First-principles data

compound	symmetry	functional	remark	alloy formation enthalpy from the P4/nmm parent compounds HfTaSi and HfWSi [meV/atom]
Hf4Ta3WSi4	I-42m, No. 121	GGA-PBEsol	doubtful: the cell and its end members may not have kept one structure	-26.75